Calculated properties

Q: What does MACE-MPA-0 (machine-learned potential) give for In2Mg2O5 in P6_3/mmc?
A: The V/N is 13 A^3/atom.

Q: What does DFT (LDA) give for SnSrAu2O4 in P-3m1 (under biaxial strain of +2.4% in the (10-10) plane)?
A: The V/N is 17 A^3/atom.

Task: estimate the DFT-PBE result for GeSiO4 in C2.
Answer: V/N 16 A^3/atom

Q: What does DFT-PBEsol give for Fe2Pt3Ni3 in Pmm2 (+0.8% biaxial strain in the (001) plane)?
A: The V/N is 13 A^3/atom.